First-principles data

AlInS$_2$ in I4/mcm, #140 was studied in rev-vdW-DF2, where its volume equals 22.8 Å³/atom.